{"formula": "Sc2Cu2Sr3O5S2", "sg": "I4/mmm", "xc": "TASK", "computed difference between the minimum direct gap and the fundamental gap with the TASK functional [eV]": 0.00}
{"formula": "InZn2AgTe4", "sg": "I-42m", "case": "neutral vacancy on the Ag sublattice (V_{Ag}), Ag-rich", "xc": "r2SCAN+rVV10", "E_form [eV]": 0.6}
{"formula": "L21 GaPd2Sc", "xc": "r²SCAN", "enthalpy of formation [eV per atom]": -0.9}
{"formula": "BaPt2S3", "sg": "P41212", "xc": "HSE", "computed E_g [eV]": 2.1}
{"formula": "Nb5TaC6", "sg": "C2/m", "case": "(1 0 -1) facet", "xc": "r²SCAN", "work function φ [eV]": 3.6}
{"formula": "NiCa4O6", "sg": "R-3c", "xc": "DD-r2SCANH", "smallest vertical gap relative to the band gap E_g, both from DD-r2SCANH [eV]": 0.00}
{"formula": "Heusler GaNi2Sc", "xc": "r²SCAN", "volumetric mass density [g/cc]": 7.18, "E_compound − E_competing phases [meV atom⁻¹]": 26, "cohesive energy per atom [eV per atom]": 4.60, "electronic density of states at the Fermi level N(E_F) [per eV per atom]": 0.57}
{"formula": "Ta3SeI7", "sg": "P6_3mc", "xc": "HSE06+D3", "net magnetization [μB/atom]": 0.0}
{"formula": "Ru3CuBa12O28", "sg": "P1", "xc": "r²SCAN", "V/N [Å3/atom]": 16}
{"formula": "AlMoHf", "sg": "Amm2", "xc": "r²SCAN", "shear modulus μ [GPa]": 72, "E-modulus [GPa]": 187}
{"formula": "NbLa7Rb24Sb16O48", "sg": "Cm", "xc": "HSE", "computed E_g [eV]": 1.4}
{"formula": "BaCaO2", "sg": "Pnma", "xc": "r²SCAN", "V/N [Å3/atom]": 18}
{"formula": "Bi2OSe2", "sg": "P4/nmm", "case": "Ga-on-Bi substitution (Ga_{Bi})", "xc": "the study of a defect (r2SCAN+rVV10, against HSE06's band edges)", "defect formation energy E_f (E_F at midgap, most favorable chemical potentials) [eV]": 1.81}
{"formula": "PdCa3Sb2", "sg": "Pnma", "xc": "derived from HSE06, and from the study of doping limits (r2SCAN+rVV10, against HSE06's band edges)", "width of the Fermi-level window between the doping limits [eV]": 2.02}
{"formula": "MnWO4", "sg": "P2/c", "case": "start: HSE06", "xc": "G0W0 from HSE06", "QP energy gap E_g from HSE06-based G0W0 [eV]": 3.87, "smallest same-spin direct gap from G0W0 on top of HSE06 [eV]": 3.97, "CBM exchange splitting (G0W0, HSE06 starting point) [eV]": 0.00, "valence band edge spin splitting (HSE06+G0W0) [eV]": 0.00}
{"formula": "Nb4GaC2", "sg": "Cmcm", "case": "(130) surface, slab: large", "xc": "r²SCAN", "ΔE_H* (r2SCAN) [eV]": -1.40}